Calculated properties

EAM (force field) run on Ni5CoFe [Imm2, no. 44] finished: lowest optical phonon at the zone centre (negative if imaginary) = 71.46 cm⁻¹